Cs2Ge2O3 (R-3m) by MACE-MPA-0 (machine-learned potential) => Hill-averaged shear modulus GH 17.65 GPa, Hill Young's modulus EH 42.64 GPa, C11 85.31 GPa, C12 19.42 GPa, C13 5.80 GPa, C33 26.08 GPa